compound; method; remark; rate per path of exchange with a surface atom (25 °C) [s⁻¹]; rate per path of exchange with a surface atom (100 °C) [s⁻¹]; rate per path of exchange with a surface atom (250 °C) [s⁻¹]; rate per path of exchange with a surface atom (400 °C) [s⁻¹]
single adsorbed nickel atom on (100)-oriented copper strained 1.5% in biaxial tension; transition-state theory on RPBE with r²SCAN+rVV10's prefactor; "not checked against measurements; the prefactor is assumed, and may be tenfold off"; 6400; 370000; 3.7e+07; 4.7e+08